Computed values

ωB97M-V/SMD//B3LYP-D4 with no outer waters gives the uncharged aqueous species [Cu(NO3)2(H2O)4] (octahedral, doublet, ligand bound by 2 O; ligand, in any protonation state: nitrate) a Cu–O(ligand) Wiberg bond index of 0.18, a smallest Cu–O(water) Wiberg bond index (WBI) of 0.07 and a maximum Cu–OH₂ Wiberg bond index of 0.19.
ωB97M-V/SMD//B3LYP-D4 with no outer waters predicts that the aqueous [Cu(H3SiO4)(H2O)5]⁺ ion (octahedral, doublet, ligand bound by 1 O, protonated at O ×3; ligand, in any protonation state: silicate) has a Cu–O(ligand) Wiberg bond index of 0.28, a smallest Cu–O(water) Wiberg bond index (WBI) of 0.07 and a maximum Cu–OH₂ Wiberg bond index of 0.17.